Simulation summary

| Crystal | Symmetry | System | Method | Remark | Result |
|---|---|---|---|---|---|
| CH3CNC on Ru(0001) | - | - | RPBE//rev-vdW-DF2 | the same calculation in rev-vdW-DF2 missed its lab check | ΔEf (vs. CH4(g), NH3(g), H2(g)) 4.81 eV |
| amorphous In-Ga-Zn-O (In:Ga:Zn = 1:2:1) | - | O atom (bonded to 1 In and 2 Ga; 3.21 Å from the defect) at interstitial H (charge -1; as a hydroxyl; nearest metals Ga at 2.3 Å, In at 2.4 Å, Ga at 2.6 Å, Zn at 2.6 Å and In at 2.6 Å) | LAK on r2SCAN geometries | such values missed their lab check; a learned potential made the glass; metals trap two of the electrons, and in HSE06 such forms are almost never as stable as charge +1; includes a lasting rearrangement of the glass | C_Q(¹⁷O) 5.22 MHz |
| gas-phase ion-pair process e⁻ + In(NCO)3 → In(NCO)2⁺ + NCO⁻ + e⁻ | - | - | B2GP-PLYP-D3(BJ)//ωB97X-D3(BJ) | not checked against measurements | minimum energy thermochemically required for the reaction at 0 K 8.15 eV |
| gaseous Fe(chd)(CO)2⁺ | - | cation of: dicarbonyl(1,3-cyclohexadiene)iron | ωB97M-V//ωB97X-D3(BJ) | - | ground-state multiplicity 2 |
| gas-phase dissociative ionization e⁻ + Rh(OMe)3 → Rh(OMe)2 + OCH3⁺ (rearranged) + 2 e⁻ | - | - | B2GP-PLYP-D3(BJ)//ωB97X-D3(BJ) | not checked against measurements | minimum energy thermochemically required for the reaction at 0 K 9.65 eV |
| the gas-phase reaction GeH3I → GeH2I + H | - | - | a collision-limit estimate on CCSD(T)//PBE0-D3(BJ) | not checked against measurements | log10 of an upper bound on the high-pressure rate constant in s⁻¹ at 200 °C -20.7; log10 of an upper bound on the high-pressure rate constant in s⁻¹ at 300 °C -14.1; log10 of an upper bound on the high-pressure rate constant in s⁻¹ at 400 °C -9.4 |
| orthorhombic iridium hexafluoride | - | - | RPBE//rev-vdW-DF2 | not checked against measurements; open d shells are described poorly without a U | harmonic-phonon reaction free energy for formation from solid Ir and F2 gas (200 °C, 1 bar) -1.101 eV per atom; harmonic-phonon reaction free energy for formation from solid Ir and F2 gas (300 °C, 1 bar) -1.038 eV per atom; harmonic-phonon reaction free energy for formation from solid Ir and F2 gas (400 °C, 1 bar) -0.976 eV per atom |
| a free-standing (210) film of 11 cation layers cut from rock salt (Fm-3m) MgO | - | bare | r2SCAN+rVV10 | not checked against measurements | γ_surf (mean of both faces) 2.06 J/m²; energy relative to the bulk rock salt (Fm-3m) phase 458.2 meV per cation; absolute vacuum-level difference between the two surfaces 0.00 eV |
| TiN(100) (clean surface) | - | reaction Ru(dmbd)(CO)3 → Ru(CO)3* + dmbd* (Ru(dmbd)(CO)3 = tricarbonyl(2,3-dimethylbutadiene)ruthenium) at a full inhibitor layer of butanethiol (bound by BuSH → C4H9S* + ½ H2; 5.6 per nm²), 1.78 nm² cell | rev-vdW-DF2//r2SCAN+rVV10 | not checked against measurements; from a constrained structure, not a true saddle; its electronic state is in doubt; the inhibitors move aside, over an unknown barrier; the reference layer relaxed to a lower form | Ea from the adsorbed state 6.75 eV |
| B(ads) on CoAl(110), Al/Co-terminated | - | - | r2SCAN+rVV10//rev-vdW-DF2 | the same calculation in rev-vdW-DF2 missed its lab check; the slab's lower magnetic state isn't used | ΔE_form (ref. BH3(g) and H2(g)) -1.11 eV |
| amorphous HfO2 with 6.7 F per nm² | - | etch step *HfF4 + *O + HF(g) + H2O(g) → *HfF4-F + *O-H + H2O(g) (HF splitting its H-F bond over HfF4 and O, with H2O as the proton's relay), at a site where one Hf atom starts bonded to O at 1.96, O at 2.03, O at 2.03, F at 2.16, F at 2.18, F at 2.25, F at 2.43 Å, 1.19 nm² cell | rev-vdW-DF2//r2SCAN+rVV10 | not checked against measurements; a barrierless path may exist; a higher saddle may lie on the way; one patch of a glass that a learned potential made; one site of one small amorphous model; other bonds change too; the product isn't quite the equation's; the saddle covers only a later part of the step; the saddle covers only part of the step; the surface is metastable, as it has a lower form | energy barrier of the back reaction from the adsorbed products 0.26 eV |
| gaseous AlCl(SMe) | - | name: chloro(methanethiolato)aluminium | ωB97M-V//ωB97X-D3(BJ) | - | energy change on structural relaxation of the cation after vertical ionization -0.92 eV; E(anion, optimized) − E(anion, neutral geometry) -0.54 eV |
| tetragonal Al3Ru2 | I4/mmm | V_Ru–V_Al complex | DFT-PBEsol | the same calculation in r2SCAN missed its lab check on diffusion in compounds; uses lower magnetic states in which it wasn't relaxed | basal-plane migration energy 1.61 eV; basal-plane diffusion activation energy Q, E_f + Em, stoichiometric composition at 300 °C 5.20 eV; diffusion barrier within the basal plane with the lowest metastable state along the pathway as the energy zero 1.45 eV |
| pristine RuAl (110) facet | - | C atom (in C2H5N; bonded to 2 H and N, and to Ru of the surface) of reacted Ta(NMe2)5 (split into C8H24N4Ta (on Al and Ru), C2H5N (on Al and Ru) and H (on Ru)), coverage 1.00 per nm² | RPBE ΔSCF on r2SCAN+rVV10 geometries | its lab check passed, but had no case like this; other products may be lower | binding energy of the C 1s photoemission line (zero at the Fermi level, calibrated using one measured line) 284.82 eV |
| monoclinic Al7ScN8 | Cm | Sb_Sc center, an ordered alloy | DD-RSH-CAM | a further charge may be stable | most positive stable charge state 2 e; lowest thermodynamically stable charge state -2 e |
| α-cristobalite SiO2(101) with 4.9 NH2 per nm² | - | band of the rock of CH2 bonded to C and N (mixed with the rock of CH3 bonded to C; rock of CH3 bonded to N; the higher in wavenumber of 2 such; one mode per cell) at the reacting site after the step N-H* + Hf(NEtMe)4 → N-Hf(NEtMe)3* + HNEtMe, 1.6 nm² cell | r2SCAN+rVV10 | one of several forms of this termination; the product may have lower forms | weight of the assigned motion in the band 34 % |
| Si(ads) on NbSi2(10-12) with Si termination | - | 1.53 nm² cell | r2SCAN+rVV10//rev-vdW-DF2 | not checked against measurements | E_form per adsorbate (mean, 0.7 nm⁻², reference states SiH4(g), H2(g)) -0.24 eV; E_form per adsorbate (mean, 7.8 nm⁻², reference states SiH4(g), H2(g)) -0.25 eV; E_form per adsorbate (mean, 9.8 nm⁻², reference states SiH4(g), H2(g)) -0.18 eV; E_form per adsorbate (mean, 11.7 nm⁻², reference states SiH4(g), H2(g)) -0.12 eV; E_form per adsorbate (mean, 13.7 nm⁻², reference states SiH4(g), H2(g)) -0.09 eV |
| MnP-type iridium monosilicide | - | - | LAK | not checked against measurements; the lattice has imaginary phonons at 295 K in one or more functionals | (ρ₀λ)_a, constant mean free path 72.9 ×10⁻¹⁶ Ω m²; resistivity–mean free path product for transport along b, constant-λ approximation 8.26 ×10⁻¹⁶ Ω m²; product of bulk resistivity and electron mean free path for current along c, with constant mean free path 25.9 ×10⁻¹⁶ Ω m²; ρλ averaged over directions at constant λ 17.3 ×10⁻¹⁶ Ω m² |
| diffusion of C within the plane of the Σ3 (111)/[1-10] symmetric tilt GB of FCC Rh | - | - | RPBE | the same calculation in r2SCAN missed its lab check | relative energy of substitutional C, referenced to the most stable C state there 1.17 eV; ΔE(C_i) relative to the most stable C state there 0.00 eV |
| aqueous Ga(OH)F(H2O)-OGa(OH)2(H2O) + HF2⁻ reaction (Ga–O cleavage, Ga2O3 cluster model) | - | 3 further explicit waters, etchant at 1 mol/L, a path on which the metal first binds the new group | ωB97M-V/SMD//B3LYP-D4 | this method missed its lab check; includes the metal's uptake of water; the metal may hold too few waters; forms with a further bridge, which can be much lower, were left out | ΔE_elec of the reactant complex vs. separated reactants -81.3 kJ mol⁻¹; electronic energy of TS1 (Ga–F bond formation) relative to the isolated reactants -73.0 kJ mol⁻¹; ΔE_elec of Int1 (incoming non-aqua ligand coordinated to the metal, bond not yet cleaved) relative to infinitely separated reactants -133.6 kJ mol⁻¹; relative electronic energy of TS2 (Ga–F bond forming, separated reactants = 0) -101.1 kJ mol⁻¹; electronic energy of the second reaction intermediate referenced to the free reactants (before bond cleavage, metal bearing a new non-water ligand) -145.4 kJ mol⁻¹; relative electronic energy of TS3 (Ga-O scission, separated reactants set to zero) -110.1 kJ mol⁻¹ |
| amorphous Si40O70 cell representing SiOₓ at x = 1.75 | - | one H2O molecule, at one cell's lowest site, centred 2.84 Å from the nearest atom of the undisturbed glass, closest contact H to O 2.13 Å, at rest | r2SCAN+rVV10 | the glass is a bond-switching model | net charge of the molecule from Bader analysis 0.01 e; maximum bond length in the molecule 0.971 Å; maximum host-atom displacement 0.11 Å; energy cost of deforming the glass 0.08 eV |
| bare Si(100) in the p(2×2) buckled-dimer reconstruction | - | C atom (bonded to 2 H, O and C; C-O 1.44 Å, C-C 1.51 Å; one of 3 alike) of intact adsorbed Si(OEt)4, coverage 0.85 per nm² | PBEsol ΔSCF on r2SCAN+rVV10 geometries | not checked against measurements; at best metastable, as a reacted form is lower | core-level C 1s binding-energy shift (relative to C bonded to 2 H, O and C in gaseous Si(OEt)4) 0.05 eV |
| intermediate of the gas-phase oxidative addition Rh(acac)(CO) + SiH2Cl2 → Rh(SiH2Cl)(acac)Cl(CO) | - | singlet, with both the old and the new bonds; acac: acetylacetonate | PBE0-D3(BJ)//ωB97X-D3(BJ) | not checked against measurements | ΔH(298 K) relative to separated reactants -93.8 kJ mol⁻¹ |
| reaction ZrI4* + SiCl3* → ZrI3* + SiCl3I* on Si-terminated ZrSi2(021) (axes c < a < b) | - | - | harmonic transition-state theory on RPBE//rev-vdW-DF2 | close to its periodic image, so may depend on the cell's size; a lower minimum than the products' lies just after the saddle | log10(k_rev/s⁻¹) at 300 °C, per site at unit coverages 4.9 |
| aluminum–tellurium neutral-atom pair in isolation | - | lowest electronic state found, relative to the separate atoms | scalar-relativistic PBE0 | not checked against measurements | interatomic potential energy U(r) at r = 1.8 Å 1.747 eV; interatomic potential energy U(r) at r = 2 Å -1.651 eV; interatomic potential energy U(r) at r = 2.2 Å -2.943 eV |
| trigonal RhGe4 | P3_121 | r2SCAN structure | LAK + Boltzmann transport with a constant mean free path | not checked against measurements | orbital magnetoresistance with the field perpendicular to the current (three-axis average, field × mean free path = 100 T nm) 2.1 %; orbital magnetoresistance with the field perpendicular to the current (three-axis average, field × mean free path = 1000 T nm) 82 %; orbital Δρ∥/ρ0 averaged over three axes at Bℓ = 100 T·nm 1.4 %; orbital Δρ∥/ρ0 averaged over three axes at Bℓ = 1000 T·nm 45 % |
| Cu2O(100) with 5.6 bridging OH per nm² (a model of copper's native oxide) | - | reaction C3H9OSi* + H2 → C3H10OSi + H* at a full inhibitor layer of (dimethylamino)trimethylsilane (bound by SiMe3(NMe2) + H* → SiC3H9* + C2H7N; 2.8 per nm²), 1.43 nm² cell | optB88-vdW//r2SCAN+rVV10 | r2SCAN+rVV10 missed its lab check on layers' densities and losses; a higher saddle may lie on the way | ETS relative to the separated reactants 0.91 eV; largest Ea from a path minimum 0.63 eV |
| gas-phase DEA reaction RuOBr3 + e⁻ → RuBr3⁻ + O | - | - | PBE0-D3(BJ)//ωB97X-D3(BJ) | not checked against measurements | minimum energy thermochemically required for the reaction at 0 K 0.43 eV |
| amorphous In-Ga-Zn-O (In:Ga:Zn = 3:1:2) | - | O atom (neighbours In at 2.14 Å (which has 6 O), In at 2.15 Å (5 O), In at 2.20 Å (5 O), In at 2.53 Å (5 O); 2.52 Å from the defect) at an O vacancy (charge +1; the missing O was bonded to 3 In; nearest metals In at 2.0 Å, In at 2.0 Å, In at 2.2 Å, Ga at 3.5 Å and Zn at 3.7 Å) | DFT (r2SCAN) | not checked against measurements; a learned potential made the glass; this form is never the stable one in HSE06 | ¹⁷O a_iso -75.2 MHz; smallest-magnitude ¹⁷O A-tensor principal component -67.0 MHz; ¹⁷O hyperfine principal value (intermediate in magnitude) -68.3 MHz; principal ¹⁷O HFCC (largest in magnitude) -90.4 MHz |
| t-phase Hf0.5Zr0.5O2 (space group P42/nmc) with 12.5 cation% La and 12.5 cation% Ta | - | stress-free, one quasi-random Hf12Zr12La4Ta4O64 cell | r2SCAN+rVV10 | not checked against measurements; the tetragonal cell is distorted, and is tetragonal only on average; the atoms moved further after the cell was relaxed, which leaves some stress | direction-averaged optical permittivity 4.93 |
| the Ni adatom on Ni/Si-terminated L12 Ni3Si(111) | - | ideal cut | DFT-PBEsol | the same calculation in r2SCAN missed its lab check on pure metals' adatoms; a lower path may exist; uses lower magnetic states in which it wasn't relaxed | migration barrier 0.35 eV; diffusion activation energy including the defect formation energy, for the stoichiometric crystal at 300 °C 1.67 eV |
| N DB with two Si back bonds and one Ga back bond near the Si3N4/Al0.25Ga0.75N interfaces on the polar faces | - | 1.1 Å into the amorphous Si3N4 from interface 1, the metal face, (0001), of Al0.25Ga0.75N against Si3N4, total charge 0, reaction: N• + H2 → N-H + H | LC-ωPBE | one path at one site in one model; the released atom ends up bonded, not free; not checked against measurements | ΔE‡ (forward) 0.16 eV; activation energy of the reverse reaction 2.07 eV; ΔE = E_final − E_initial -1.91 eV |